4H-SiC (P6_3mc, hexagonal), substitutional Cl on the C site, site 2b at 1/3 2/3 0.44, in the growth that favours it most by r²SCAN with HSE06 band edges => formation energy at the VBM for charge state +3 1.33 eV